Calculations on Ca/Si co-substituted GaN in the layered hexagonal phase, kept flat, with cation-site fractions of 16.7% and 16.7%, respectively (film constrained in plane to the (0001) net of the wurtzite phase, equibiaxial strain +2%, alloy modeled by one Ga32Ca8Si8N48 SQS) with HSE06 on r2SCAN+rVV10 geometries (remark: this method missed its lab check) yield a calculated electronic band gap (counting any defect levels) of 2.4 eV. With ωB97X-D3(BJ), we obtain for the homogeneous gas-phase protolytic reaction between Al(C2H5)2Cl and HCl producing Al(C2H5)Cl2 and C2H6 a length of the newly formed Al–Cl bond in the first product of 2.09 Å, a Mayer bond order (MBO) of the newly formed Al–Cl bond in the first product of 1.21, a q_Hirshfeld(Al) in product 1 of 0.55 e, a H-C distance (new bond, second product) of 1.10 Å and a MBO(H–C) for the new bond in the second product of 0.98. With HSE06 ΔSCF on r2SCAN+rVV10 geometries, we obtain for an S atom (bonded to 2 H, and to Ge of the surface) of intact adsorbed H2S on pristine p(2×2)-reconstructed Ge(100) with buckled dimers (coverage = 0.78/nm2) (remark: its lab check passed, but had no case like this; less sure, as electrons probably drifted into a level that the hole pulls down) a binding energy Eb of the sulfur 2p3/2 level with respect to the vacuum level of the surface without adsorbates (calibrated to one measured line) of 169.28 eV. With r²SCAN, we obtain for an extra In atom in hydrogenated amorphous silicon carbonitride (SiCN:H) with 21% H (charge +1, mean over cells) (remark: not checked against measurements; the glass is a bond-switching model; the guest binds to a flaw of the glass in some cells; the glass settles at the lowest site, which raises the barrier; a lower path may be missing) an activation barrier for moving 10 Å from the ground-state site of 3.05 eV. Calculations on Pt on Si's site next to interstitial Li in diamond cubic Si in Fd-3m (charge -1, spin 1, about Cs symmetry, nucleus: Pt with 4 Si at 2.32 to 2.35 Å and 1 Li at 2.45 Å, part of the defect and with the most spin) with PBEsol on HSE06 geometries (remark: the ground state is unsure; sensitive to the k-mesh) yield a site spin magnetisation (Voronoi-cell integration) of 0.284 electrons. Calculations on SiBrN(CH3)2* on TiSi2(131) (C54 phase, Si/Ti termination, cell with a < b < c) with r2SCAN+rVV10//rev-vdW-DF2 (remark: the same calculation in rev-vdW-DF2 missed its lab check; a pose with a barely broken bond is lower; some starts fell apart, so it may be short-lived) yield a ΔEf (references: CH4(g), NH3(g), SiH4(g), HBr(g), H2(g)) of -0.84 eV. With RPBE on r2SCAN geometries, we obtain for Ta-site Nb in amorphous Ta39Al14N47 (mean value over the sites sampled) (remark: not checked against measurements; a learned potential made the glass; sites were chosen for an easy hop of the host's atom) an Eb(solute–V_Ta), neighbouring pair, positive for attraction of -0.12 eV, an activation barrier for a jump into an adjacent vacant Ta site of 1.36 eV and a vacancy-hop activation energy relative to Ta self-diffusion (migration barrier difference minus binding energy) of 0.04 eV. Calculations on HCOOH(a) → HCO(a) + OH(a) on oxygen-precovered molybdenum (110) at 6.2 O nm⁻² (cell cross-section 1.12 nm^2) with harmonic transition-state theory on r2SCAN+rVV10//rev-vdW-DF2 (remark: the same calculation in rev-vdW-DF2 missed its lab check on clean surfaces' barriers; the layer rearranges into a higher form than its reference, and a lower one may exist) yield a decadic logarithm of the forward rate coefficient in s⁻¹ at 200 °C of 9.8, a decadic logarithm of the forward rate coefficient in s⁻¹ at 300 °C of 10.4, a decadic logarithm of the forward rate coefficient in s⁻¹ at 400 °C of 10.8 and a lg(k_rev/s⁻¹) at 300 °C, site-normalised, unit coverages of -3.1.